DFT results

## MoP [P-6m2, no. 187], WC prototype, [2-1-10] tensile loading, all other stresses zero
r2SCAN results
elastic strain energy per atom under a tensile strain of 1%: 1.3 meV/atom
elastic strain energy per atom under a tensile strain of 2.5%: 8.1 meV/atom
elastic strain energy per atom under a tensile strain of 5%: 30.2 meV/atom
elastic strain energy per atom under a tensile strain of 7.5%: 63.8 meV/atom
elastic strain energy per atom under a tensile strain of 10%: 106.2 meV/atom
elastic strain energy per atom under a tensile strain of 12.5%: 155.0 meV/atom

## Ta [Im-3m], in tension along [221], other stresses relaxed
r2SCAN results
elastic strain energy per atom under a tensile strain of 1%: 1.0 meV/atom
elastic strain energy per atom under a tensile strain of 2.5%: 6.6 meV/atom
elastic strain energy per atom under a tensile strain of 5%: 25.9 meV/atom
elastic strain energy per atom under a tensile strain of 7.5%: 54.4 meV/atom
elastic strain energy per atom under a tensile strain of 10%: 86.9 meV/atom
elastic strain energy per atom under a tensile strain of 12.5%: 124.5 meV/atom

## InP [F-43m, no. 216], sheared along [110] on (001), cell otherwise free to relax
r2SCAN results
energy increase ΔE relative to the unsheared crystal at 21% shear strain: 153.3 meV/atom
energy increase ΔE relative to the unsheared crystal at 24.5% shear strain: 203.4 meV/atom
energy increase ΔE relative to the unsheared crystal at 28% shear strain: 257.8 meV/atom
energy increase ΔE relative to the unsheared crystal at 31.5% shear strain: 314.3 meV/atom
energy increase ΔE relative to the unsheared crystal at 35% shear strain: 370.7 meV/atom
energy increase ΔE relative to the unsheared crystal at 38.5% shear strain: 429.3 meV/atom

## NiAl [Pm-3m, no. 221], tensile axis ∥ [110], all other σ_ij = 0
r2SCAN results
remark: past the first instability in r2SCAN
elastic strain energy per atom under a tensile strain of 25%: 342.2 meV/atom
elastic strain energy per atom under a tensile strain of 27.5%: 388.6 meV/atom

## Al [Fm-3m, no. 225], uniaxial deformation normal to the (111) planes, Poisson effect suppressed
r2SCAN results
remark: past the first instability in r2SCAN
elastic strain energy per atom under a tensile strain of 18%: 148.4 meV/atom
elastic strain energy per atom under a tensile strain of 21%: 186.0 meV/atom
elastic strain energy per atom under a tensile strain of 24%: 223.8 meV/atom
elastic strain energy per atom under a tensile strain of 27%: 261.1 meV/atom

## Ge [Fd-3m, no. 227], ordered alloy with tin at a site fraction x = 1/8 on the germanium sublattice, cell formula Ge7Sn, SG P-43m, charge 0, tensile axis [111], other σ_ij = 0
r2SCAN results
elastic strain energy per atom under a tensile strain of 1%: 1.0 meV/atom
elastic strain energy per atom under a tensile strain of 2.5%: 6.2 meV/atom
elastic strain energy per atom under a tensile strain of 5%: 23.7 meV/atom
elastic strain energy per atom under a tensile strain of 7.5%: 50.8 meV/atom
elastic strain energy per atom under a tensile strain of 10%: 86.2 meV/atom
elastic strain energy per atom under a tensile strain of 12.5%: 127.9 meV/atom

## PtAl2 [Fm-3m, no. 225], fluorite structure, uniaxial tension along [110], all other stress components relaxed
r2SCAN results
elastic strain energy per atom under a tensile strain of 1%: 0.7 meV/atom
elastic strain energy per atom under a tensile strain of 2.5%: 4.5 meV/atom
elastic strain energy per atom under a tensile strain of 5%: 18.9 meV/atom
elastic strain energy per atom under a tensile strain of 7.5%: 43.8 meV/atom
elastic strain energy per atom under a tensile strain of 10%: 78.9 meV/atom
elastic strain energy per atom under a tensile strain of 12.5%: 122.7 meV/atom

## BN [F-43m], in shear on (111) along [11-2], other stresses relaxed
r2SCAN results
energy increase ΔE relative to the unsheared crystal at 1.4% shear strain: 1.3 meV/atom
energy increase ΔE relative to the unsheared crystal at 3.5% shear strain: 7.9 meV/atom
energy increase ΔE relative to the unsheared crystal at 7% shear strain: 30.8 meV/atom
energy increase ΔE relative to the unsheared crystal at 10.5% shear strain: 67.2 meV/atom
energy increase ΔE relative to the unsheared crystal at 14% shear strain: 115.7 meV/atom
energy increase ΔE relative to the unsheared crystal at 17.5% shear strain: 174.8 meV/atom

## Si [Fd-3m, no. 227], ordered alloy with indium at a site fraction x = 1/16 on the silicon sublattice, cell formula Si15In, SG F-43m, charge 0, tensile axis [111], other σ_ij = 0
r2SCAN results
elastic strain energy per atom under a tensile strain of 15%: 184.1 meV/atom
elastic strain energy per atom under a tensile strain of 17.5%: 239.5 meV/atom
elastic strain energy per atom under a tensile strain of 18.8%: 267.4 meV/atom
elastic strain energy per atom under a tensile strain of 20%: 294.1 meV/atom

## C [Fd-3m], in biaxial tension in (100), equal strains in the plane, free along its normal
r2SCAN results
strain energy at 12% biaxial strain: 479.8 meV/atom
strain energy at 14% biaxial strain: 627.8 meV/atom
strain energy at 16% biaxial strain: 788.2 meV/atom
strain energy at 18% biaxial strain: 958.8 meV/atom
strain energy at 20% biaxial strain: 1137.3 meV/atom
strain energy at 22% biaxial strain: 1321.9 meV/atom

## SiO2 [P3_121, no. 152], alpha-quartz form, loaded perpendicular to (10-10), transverse cell dimensions held constant
r2SCAN results
remark: past the peak, where the crystal may have given way
elastic strain energy per atom under a tensile strain of 37.5%: 822.9 meV/atom

## In [I4/mmm, no. 139], body-centred tetragonal structure, in tension along [100], other stresses relaxed
r2SCAN results
remark: in r2SCAN the structure is unstable, or nearly so, even before it's strained
elastic strain energy per atom under a tensile strain of 1%: 0.2 meV/atom
elastic strain energy per atom under a tensile strain of 1.75%: 0.5 meV/atom
elastic strain energy per atom under a tensile strain of 2.1%: 0.7 meV/atom
elastic strain energy per atom under a tensile strain of 2.5%: 0.9 meV/atom

## GaAs [F-43m, no. 216], ordered alloy with beryllium at a site fraction x = 1/8 on the gallium sublattice, F-43m Ga7BeAs8 cell, zero net charge, (111)[11-2] shear deformation with all other strains free to relax
r2SCAN results
energy increase ΔE relative to the unsheared crystal at 1.4% shear strain: 0.5 meV/atom
energy increase ΔE relative to the unsheared crystal at 3.5% shear strain: 2.7 meV/atom
energy increase ΔE relative to the unsheared crystal at 7% shear strain: 10.6 meV/atom
energy increase ΔE relative to the unsheared crystal at 10.5% shear strain: 23.2 meV/atom
energy increase ΔE relative to the unsheared crystal at 14% shear strain: 40.3 meV/atom
energy increase ΔE relative to the unsheared crystal at 17.5% shear strain: 61.3 meV/atom

## CaF2 [Fm-3m, no. 225], C1 fluorite lattice, fully relaxed shear along [11-2] on the (111) plane
r2SCAN results
energy increase ΔE relative to the unsheared crystal at 1.4% shear strain: 0.4 meV/atom
energy increase ΔE relative to the unsheared crystal at 3.5% shear strain: 2.6 meV/atom
energy increase ΔE relative to the unsheared crystal at 7% shear strain: 10.1 meV/atom
energy increase ΔE relative to the unsheared crystal at 10.5% shear strain: 22.6 meV/atom
energy increase ΔE relative to the unsheared crystal at 14% shear strain: 39.7 meV/atom

## Ir [Fm-3m], in tension along [100], other stresses relaxed
r2SCAN results
elastic strain energy per atom under a tensile strain of 1%: 2.2 meV/atom
elastic strain energy per atom under a tensile strain of 2.5%: 13.3 meV/atom
elastic strain energy per atom under a tensile strain of 5%: 51.5 meV/atom
elastic strain energy per atom under a tensile strain of 7.5%: 110.5 meV/atom
elastic strain energy per atom under a tensile strain of 10%: 186.5 meV/atom

## SiC [F-43m, no. 216], sheared along [-1-12] on (111), cell otherwise free to relax
r2SCAN results
energy increase ΔE relative to the unsheared crystal at 21% shear strain: 276.2 meV/atom
energy increase ΔE relative to the unsheared crystal at 24.5% shear strain: 379.9 meV/atom
energy increase ΔE relative to the unsheared crystal at 28% shear strain: 496.3 meV/atom
energy increase ΔE relative to the unsheared crystal at 30.4% shear strain: 579.7 meV/atom
energy increase ΔE relative to the unsheared crystal at 31.5% shear strain: 620.1 meV/atom
energy increase ΔE relative to the unsheared crystal at 32.4% shear strain: 650.5 meV/atom